Calculated properties

Compound & Symmetry & Method & Shear modulus [GPa] & Young's modulus [GPa] & Poisson ratio & Density [g/cm³] & Hydrostatic bulk modulus [GPa] & Universal anisotropy index & experiment \\
\hline
PtTi & Pnma & r2SCAN & 60.4 & 164 & 0.35 & 12.5 & 177 & 1.1 & - \\
ZnMnCr2N & Amm2 & r2SCAN & 86.2 & 210 & 0.22 & 6.31 & 125 & 0.10 & - \\
SnY2La & Cmcm & r2SCAN & 25.8 & 65.8 & 0.28 & 5.52 & 48.3 & 0.61 & - \\
Ag2Ca6Sr & C2/m & r2SCAN & 7.0 & 18.9 & 0.35 & 2.74 & 19.6 & 2.9 & - \\
ordered Hf0.5Ti0.5Cr2 & F-43m & r2SCAN & 73.6 & 197 & 0.34 & 8.62 & 206 & 0.06 & - \\
Zn3Ti3N & Fd-3m & r2SCAN & 100 & 246 & 0.23 & 6.34 & 151 & 0.01 & - \\
In4Pd4Ba3 & Immm & r2SCAN & 18.6 & 50.4 & 0.36 & 7.62 & 57.5 & 3.0 & - \\
SnSc4AsTe2 & P2/m & r2SCAN & 43.9 & 109 & 0.24 & 5.36 & 70.2 & 0.59 & - \\
Y2GeCl2 & P-3m1 & r2SCAN+rVV10 & 20.6 & 51.0 & 0.24 & 4.07 & 27.5 & 1.6 & - \\
Cr3Y2O12 & Fddd & r2SCAN & 31.1 & 81.8 & 0.32 & 3.69 & 72.8 & 2.3 & - \\
Ga2Cu2Ni3 & C2/m & r2SCAN & 51.1 & 139 & 0.36 & 8.99 & 166 & 5.2 & - \\
Mn4BiCa3O12 & Pm & r2SCAN+U & 86.7 & 224 & 0.29 & 5.71 & 179 & 0.22 & - \\
ScAuGa2 & Cmcm & r2SCAN & 44.5 & 118 & 0.32 & 9.01 & 109 & 0.57 & - \\
CuSr2GeSi2 & Fmmm & r2SCAN & 51.4 & 122 & 0.18 & 4.42 & 62.0 & 0.40 & - \\
Re2La3O10 & C2/m & r2SCAN & 57.2 & 150 & 0.31 & 7.87 & 128 & 0.68 & - \\
Ag2LaSr2 & P4/mbm & r2SCAN & 12.9 & 34.0 & 0.32 & 5.32 & 31.8 & 0.24 & - \\
Al3ZnMg & P21/m & r2SCAN & 19.1 & 52.4 & 0.37 & 3.24 & 65.9 & 1.1 & - \\
CoPt6In & P4/mmm & r2SCAN & 70.8 & 193 & 0.36 & 18.2 & 229 & 0.38 & - \\
SnPt2Ca5 & I4/mcm & r2SCAN & 20.6 & 53.4 & 0.29 & 5.33 & 42.6 & 0.34 & - \\
VFeSe2 & P-4m2 & r2SCAN+rVV10 & 19.6 & 48.1 & 0.23 & 5.32 & 26.3 & 2.3 & - \\
In2Bi2Se5 & P-3m1 & r2SCAN+rVV10 & 19.2 & 49.7 & 0.29 & 7.09 & 38.2 & 0.80 & - \\
Y3GeN2 & P63/mmc & r2SCAN & 82.4 & 203 & 0.23 & 5.76 & 125 & 0.00 & - \\
K5AgO2Te & P4/mmm & r2SCAN+rVV10 & 11.7 & 30.6 & 0.30 & 2.92 & 25.7 & 0.85 & - \\
wurtzite-stannite MnCu2SiS4 & - & r2SCAN & 30.3 & 80.9 & 0.33 & 3.82 & 81.0 & 0.20 & density 3.8 g/cm³ (orthorhombic) \\